Computed values

a Si dangling bond (backed by three Si) near the interface of SiO2 on Si(001) (model 3), 0.8 Å into the Si from interface 2, total charge 0, reaction: Si• + H2O → Si-OH + H / RPBE (remark: one path at one site in one model; the bonds that change differ from those named; the released atom ends up bonded, not free; an end point may not be fully relaxed; the path dips below its end; the reactants have a lower arrangement; the products have a lower arrangement; not checked against measurements) / reaction energy (negative = exothermic): 0.19 eV
O vacancy near the interface of SiO2 on the (0001) and (000-1) faces of 4H-SiC, 2.6 Å into the amorphous SiO2 from interface 2, the C face, (000-1), of 4H-SiC against SiO2, total charge 0, reaction: Si-Si + H2O → Si-OH + H-Si / HSE06 (remark: one path at one site in one model; an end point may not be fully relaxed; the reactants have a lower arrangement; not checked against measurements) / reaction energy (negative = exothermic): -2.14 eV
a regular O atom near the interface of amorphous SiO2 on rutile SnO2(101), 1.9 Å into the amorphous SiO2 from interface 1, total charge +1, reaction: O-H → H on another O, sought towards the channel's middle / HSE06 (remark: one path at one site in one model; not checked against measurements) / reaction energy (negative = exothermic): 0.75 eV
unsaturated Si bond on an Si atom bonded to one Ge, one O and one Si near the interface of HfO2/SiO2 on Si0.5Ge0.5(001) with the in-plane lattice constant of Si, 0.7 Å into the Si0.5Ge0.5 from interface 1, the upper (001) face of Si0.5Ge0.5 against SiO2, total charge 0, reaction: Si• + NH3 → Si-NH2 + H / HISS (remark: one path at one site in one model; the molecule starts bonded to another atom; the released atom ends up bonded, not free; not checked against measurements) / reaction energy (negative = exothermic): 1.45 eV